First-principles data

With DFT-r2SCAN, we obtain for Na3VH6 [R-3] (remark: doubtful: the run may have ended in a false, metastable or unconverged electronic or spin state) an average DOS within approximately ±0.2 eV of the Fermi level of 0.532 states/eV per atom and a spin polarization near E_F of 100 %.

With DFT-HSE06, we obtain for rhombohedral As1 Cd1 Ge1 P1 [R3m, rhombohedral] an average DOS within approximately ±0.2 eV of the Fermi level of 0.086 states/eV per atom.

Calculations on hexagonal Au1 La1 Sn1 [P6_3mc, hexagonal] (+1% biaxial strain in the (0001) plane) with DFT-r2SCAN (remark: doubtful: the average over energy may be far from the value at the Fermi level itself, and can even change the other way) yield an average DOS within approximately ±0.2 eV of the Fermi level of 0.219 states/eV per atom.

With OFR2, we obtain for monoclinic Ge2 Si1 Sn1 [Pm, monoclinic] an average DOS within approximately ±0.2 eV of the Fermi level of 0.025 states/eV per atom.

Calculations on orthorhombic Al1 Au1 Mo1 Ti1 [Pmmm, orthorhombic] with DFT (LDA) yield an average DOS within approximately ±0.2 eV of the Fermi level of 0.673 states/eV per atom and a Fermi-surface average of v_F of 3.068 10⁵ m/s.

With DFT-HSE06, we obtain for orthorhombic Mo3 W5 [Cmmm, orthorhombic] (on the lattice of Ta3W5) an average DOS within approximately ±0.2 eV of the Fermi level of 0.375 states/eV per atom.

With DFT-PBEsol, we obtain for hexagonal B1 C1 Rb1 [P6_3/mmc, hexagonal] an average DOS within approximately ±0.2 eV of the Fermi level of 0.075 states/eV per atom, a Voigt–Reuss–Hill shear modulus of 97.26 GPa, an E_Hill of 230.6 GPa, a c11 of 380.2 GPa, a c12 of 74.04 GPa and a c13 of -2.18 GPa.

Calculations on SrCu3Zn2 [P6/mmm] with DFT-HSE06 yield an average DOS within approximately ±0.2 eV of the Fermi level of 0.280 states/eV per atom.